DFT results

Na2Se(111)/Na2S(111) was studied in r²SCAN+rVV10 with HSE06 band edges, where its valence offset (film less substrate) equals 0.623 eV and its conduction offset (film less substrate) equals -0.0154 eV. K2SiF6(111)/NaCl(100) was studied in r²SCAN+rVV10 with HSE06 band edges, where its valence offset (film less substrate) equals -2.39 eV and its conduction offset (film less substrate) equals 1.13 eV.